Simulation summary

At the r2SCAN level, interstitial H near the interface of SiO2 on Si(111) (0.1 Å into the amorphous SiO2 from interface 2, bonded to 2 Si at charge +1, bonded to 1 Si at charge -1) (remark: one site in one model; the same calculation in HSE06 missed its lab check) shows a +1/-1 trap level above the silicon valence band edge of 0.64 eV.